DFT results

We ran RPBE on rescaled r²SCAN geometries on cleavage fracture on (10-10) planes in Pd2Al3 [P-3m1] (D5_13 structure, cut at an interplanar spacing of 1.22 Å, one fracture surface Al-terminated, the other terminated by both Pd and Al) (remark: not checked against measurements) and found that its relaxed work of separation (both faces together, in the 1×1 cell) is 2.51 J/m², its rigid work of separation (both faces together, unrelaxed) is 2.74 J/m² and its peak traction (in rigid separation, estimated at r2SCAN's peak opening) is 17.1 GPa.

We ran LDA on r²SCAN+rVV10 geometries on a free-standing (100) film of 6 cation layers cut from polar orthorhombic (Pca21) Hf0.5Zr0.5O2 (polar axis c, Hf and Zr in alternate planes, 1×2 cell, bare, doped with 1 Zn for Hf and 1 O vacancy per 51 Å² cell, dopants in the outermost cation layer at the face with the lower vacuum level before doping) (remark: the same calculation in r2SCAN+rVV10 missed its lab check; the doped film is only metastable with the dopants in the middle; includes a rearrangement of a face with the dopants in the middle) and found that its segregation energy from the film's middle (negative if favorable) is -1.757 eV per Zn.

When a free-standing α-PbO2-type (Pbcn) GeO2(110) slab with 2 cation layers (indices defined for lattice constants 4.3, 5.3, 4.8 Å, nothing adsorbed) is calculated with r²SCAN+rVV10 (remark: not checked against measurements; the k-mesh can miss a band edge), the ionisation energy (mean of both faces) is 8.07 eV, the electron affinity (mean of both faces) is 5.38 eV and the calculated band gap (counting any surface states) is 2.69 eV.

When H interstitial near the Ge(110) interface with GeO2 (site in a-GeO2 at 1.3 Å from interface no. 2, coordinated by 1 O in the +1 state and by 1 O in the -1 state) is calculated with hybrid DFT (HSE06) (remark: one site in one model; its rebonding leaves an atom further out short of a bond; the H stays a proton, with its electrons on the stack's own atoms; this method missed its lab check), the isotropic Ge-73 hyperfine coupling of the atom with the most spin (charge state 0) is -211.1 MHz.

When the band of the skeletal bend at C bonded to O and W (mixed with the skeletal bend at W bonded to five C and four Mo; skeletal bend at C bonded to three Mo, O and W; 3 modes per cell) at the reacting site after the step W(CO)6 → W(CO)5* + CO* on clean Mo(110) surface (in-plane cell area of 1.1 nm²) is calculated with r²SCAN+rVV10 (remark: such values missed their lab check in r2SCAN+rVV10; the product may have lower forms), the harmonic wavenumber of the band's lowest mode is 484 cm-1 and the harmonic wavenumber of the band's highest mode is 516 cm-1.

When the gas-phase protolysis CoCl2 + (CH3)3CNH2 → Co((CH3)3CNH)Cl + HCl is calculated with collision-limit rate theory on ωB97M-V//ωB97X-D3(BJ) (remark: this method missed its lab check on rates; no saddle was found, and the real rate may be far lower; the pair may be trapped as a complex), the log10 of an upper bound on the reaction probability per collision (100 °C, high-pressure limit) is -11.8, the log10 of an upper bound on the reaction probability per collision (200 °C, high-pressure limit) is -9.4, the log10 of an upper bound on the reaction probability per collision (300 °C, high-pressure limit) is -7.8 and the log10 of an upper bound on the reaction probability per collision (400 °C, high-pressure limit) is -6.7.

We ran DD-r²SCAN on the La_Al–Ca_Al center in alpha-aluminum(III) oxide (minimum-energy configuration at every charge state) (remark: not checked against measurements) and found that its transition level above valence band (0/-1) is 2.52 eV, its pressure coefficient of the transition level's height above the valence band (0/-1) is 6 meV/GPa and its pressure coefficient of the transition level's depth below the conduction band (0/-1) is 44 meV/GPa.

When a gain peak (mostly the antisymmetric deformation of CH3 bonded to Si) in the infrared difference spectrum (after less before, reacting groups only, field normal to the surface, 20 cm-1 line width) of the step SiMe3(NMe2) → SiMe3* + NMe2* on uncovered GaN(10-10) (in-plane cell area of 1.0 nm²) is calculated with r²SCAN+rVV10 (remark: not checked against measurements; the product may have lower forms), the infrared intensity gained (per cell, as that of one line of the same height) is 6.1 km/mol.

When the reaction Si-H* + CoCp2 → Si-C5H5* + CoH(C5H5) (ligand's swap with surface hydrogen) on Si(100)-(2×1), with one H on each dimer atom (1.18 nm² cell) is calculated with r²SCAN+rVV10 (remark: not checked against measurements; a spin crossing wasn't calculated), the activation barrier (from the adsorbed state) is 1.37 eV, the transition-state energy (relative to the separated reactants) is 0.84 eV, the reverse barrier (from an intermediate) is 0.44 eV and the overall barrier (largest rise from any state to a later one, desorption included) is 2.40 eV.

We ran DFT (r2SCAN) on a Zn atom (neighbours O at 1.86, 1.96 and 2.04 Å; nearest metal Ga at 2.76 Å; 2.26 Å from the defect) at an O vacancy with one H 2.6 Å away (charge 0; as H on metal; the missing O was bonded to 1 Ga and 3 Zn; the metals nearest to the vacant site are Ga at 2.0 Å, Zn at 2.3 Å, Zn at 2.6 Å, Zn at 2.8 Å and Zn at 3.3 Å) in amorphous InGaZnO4 of low density (5.53 g/cm³) (remark: not checked against measurements; a learned potential made the glass; the structure isn't a minimum in HSE06; it may ionize in a larger cell; the isotropic part lacks core polarization; this form is never the stable one in HSE06) and found that its isotropic ⁶⁷Zn hyperfine coupling is 137 MHz, its principal ⁶⁷Zn hyperfine value (smallest in size) is 132 MHz, its principal ⁶⁷Zn hyperfine value (middle in size) is 133 MHz and its principal ⁶⁷Zn hyperfine value (largest in size) is 147 MHz.

When intact adsorbed octafluorocyclobutane on hydroxylated monoclinic ZrO2(-111), with 4.5 bridging OH per nm² (coverage 0.75 per nm²) is calculated with r²SCAN on r²SCAN+rVV10 geometries, the shift of the vacuum level by the adsorbate (relative to the adsorbate-free surface) is -0.19 eV.

When an added boron atom in amorphous Ti35Si22N43 (in one cell, at the highest saddle of the easiest endless path, with nearby atoms N 1.90, Si 1.96, Ti 2.03, Si 2.09, Ti 2.16, Ti 2.24 Å away, without zero-point energy) is calculated with DFT (r2SCAN) (remark: not checked against measurements; a most stable site has a host atom moved to another place, and a lower one may have been missed; for H in metallic glasses such barriers are mostly above the measured ones; a learned potential made the glass), the activation energy of diffusion is 2.51 eV.

We ran RPBE//rev-vdW-DF2 on Ir(hfac)(CO)2 adsorbed on Ir(211) precovered with 4.4 Al per nm² (1.82 nm² cell, hfac: hexafluoroacetylacetonate) (remark: the same calculation in rev-vdW-DF2 missed its lab check on clean surfaces; it may split as it lands) and found that its adsorption energy (negative if bound) is -3.14 eV.

When C2* on CsCl-structured RuSi(110), Ru/Si-terminated, precovered with 14.4 Si nm⁻² (in-plane cell area 0.97 nm²) is calculated with rev-vdW-DF2 (remark: this method missed its lab check on clean surfaces), the formation energy (against CH4(g) and H2(g)) is 4.01 eV and the change in adsorption energy from the clean surface (positive if weaker) is -0.31 eV.

When the reaction O-H* + (O)2SiH(NMe2)* → (O)3SiH* + HNMe2 (later ligand exchange; following O-H* + SiH(NMe2)3 → O-SiH(NMe2)2* + HNMe2 and then O-H* + O-SiH(NMe2)2* → (O)2SiH(NMe2)* + HNMe2; the grafted Si is bonded to two O of the surface) on amorphous SiO2 with 4.1 OH/nm² (A = 1.45 nm² per surface cell) is calculated with r²SCAN+rVV10 (remark: this method missed its lab check on barriers; may be largely strain; one patch of a glass that a learned potential made; the path ends above the lowest product, and the step's own rise may be far lower), the overall barrier (largest rise from any state to a later one, desorption included) is 1.78 eV.

When Si on Al's site next to a vacancy of Al in rhombohedral LaAlO3 [R-3c] (in its lowest form at each charge) is calculated with DFT (r2SCAN) (remark: rough, as the host's stress is far from linear; not checked against measurements), the lowest principal value of the elastic dipole (positive if it expands the crystal) (charge -2, Fermi level at the valence band top) is 3.5 eV, the middle principal value of the elastic dipole (positive if it expands the crystal) (charge -2, Fermi level at the valence band top) is 4.4 eV and the highest principal value of the elastic dipole (positive if it expands the crystal) (charge -2, Fermi level at the valence band top) is 5.5 eV.

We ran HSE06 on r²SCAN geometries on an In atom (bonded to 6 O; 3.59 Å from the defect) at interstitial H (charge -1; as a hydroxyl; nearest metals Ga at 2.5 Å, Zn at 2.7 Å, In at 2.7 Å, Ga at 3.0 Å and In at 3.0 Å) in amorphous In-Ga-Zn oxide (In:Ga:Zn = 1:4:1) (remark: such values missed their lab check, which had only other elements; a learned potential made the glass; it may ionize in a larger cell; metals trap two of the electrons, and in HSE06 such forms are almost never as stable as charge +1; includes a lasting rearrangement of the glass) and found that its quadrupole coupling C_Q of ¹¹⁵In is 279 MHz.

We ran optB86b-vdW on r²SCAN geometries on the Mg_Ta defect in Ta4N5 [I4/m] (remark: not checked against measurements) and found that its solution energy (against bulk Mg and bulk Ta) is 0.30 eV.

When a surface Cu atom (bonded to 2 O; 0.6 Å below the adsorbate-free surface's top heavy atom) beside reacted 1,3-dimethylimidazol-2-ylidene (turned into C5H8N2O (with O from the slab, with no bond to the surface)) on clean (111) surface of Cu2O (at a coverage of 0.81/nm²) is calculated with r²SCAN on r²SCAN+rVV10 geometries (remark: another termination may be more stable; the surface is metastable, as it has a lower form; includes a rearrangement of the slab; other products may be lower), the Bader charge of Cu (ground state) is 0.58 e and the Bader charge of Cu (with the core hole, counting its charge) is 1.12 e.

We ran DFT (r2SCAN) on an O atom (bonded to 1 In and 2 Ga; 2.37 Å from the defect) at an O vacancy holding one H (charge +1; as H on metal; the missing O was bonded to 3 Ga; nearest metals Ga at 1.5 Å, Ga at 1.9 Å, Ga at 3.4 Å, Ga at 3.6 Å and Ga at 3.6 Å) in a-InGaO (In:Ga = 1:5) (remark: not checked against measurements; a learned potential made the glass; includes a lasting rearrangement of the glass; without the cell's charged background, about 0.2 eV higher per unit of positive charge; with the core hole its sign may differ) and found that its initial-state O 1s binding-energy shift (relative to its element's mean in the defect-free film) is 0.12 eV and its initial-state O 1s binding-energy shift (relative to the same atom without the defect) is 0.17 eV.

We ran DD-PBE0 on HSE06 geometries on the N_O–N_O center in magnesium monoxide (charge +3, spin 1/2, about C2v symmetry, nucleus: O with 6 Mg at 2.07 to 2.15 Å, 2.87 Å from the atom with the most spin, mean of 4 alike) and found that its isotropic ¹⁷O hyperfine coupling a is -2.98 MHz, its axial ¹⁷O hyperfine coupling b (A∥ = a + 2b) is -1.31 MHz, its quadrupole coupling eQVzz/h of ¹⁷O is 0.46 MHz and its net spin on the atom (in its Voronoi cell) is 0.006 electrons.

We ran DD-PBE0 on HSE06 geometries on the Ta_Hf–Al_Hf center in ferroelectric orthorhombic hafnium(IV) oxide (charge +1, spin 1/2, about C1 symmetry, nucleus: O with 1 Al at 1.96 Å and 2 Hf at 2.04 to 2.17 Å, 2.4 Å from the atom with the most spin) (remark: the electron may be partly the host's own) and found that its isotropic ¹⁷O hyperfine coupling a is -28.7 MHz, its axial ¹⁷O hyperfine coupling b (A∥ = a + 2b) is -27.1 MHz, its quadrupole coupling eQVzz/h of ¹⁷O is -1.88 MHz and its net spin on the atom (in its Voronoi cell) is 0.161 electrons.

When a Si atom (bonded to 4 O at 1.60 to 1.65 Å; 3.0 Å from the defect's centre; 1.0 Å into the amorphous SiO2 from the interface) at an O vacancy with 2 La in place of Hf and Zr beside it (charge 0; 0.8 Å into the orthorhombic Hf0.5Zr0.5O2 from the interface) in a stack of Hf0.5Zr0.5O2 (orthorhombic, (100) orientation) on SiO2 (amorphous) is calculated with PBEsol ΔSCF on HSE06 geometries (remark: atoms' shifts narrowly missed their lab check; one small model of the interface; the alloy is an ordered stand-in; includes a wider rearrangement of the stack; atoms move off their sites; the frozen core made Si's shifts 12% too large in test molecules), the core-level Si 2p binding-energy shift (relative to the same atom without the defect) is 0.54 eV, the initial-state part of the Si 2p shift (relative to the same atom without the defect) is 0.46 eV and the final-state (screening) part of the Si 2p shift (relative to the same atom without the defect) is 0.08 eV.

When an O atom (neighbours In at 2.03 Å (which has 5 O), In at 2.12 Å (5 O), In at 2.20 Å (6 O); 2.98 Å from the defect) at interstitial H (charge -1; as H on metal; nearest metals In at 1.8 Å, Zn at 2.6 Å, In at 3.1 Å, Zn at 3.1 Å and Zn at 3.1 Å) in a-InZnO (In:Zn = 1:1) is calculated with r²SCAN ΔSCF (remark: not checked against measurements; a learned potential made the glass; usually not the lowest form at this charge; without the cell's charged background, about 0.2 eV higher per unit of positive charge), the core-level O 1s binding-energy shift (relative to its element's mean in the defect-free film) is -0.61 eV.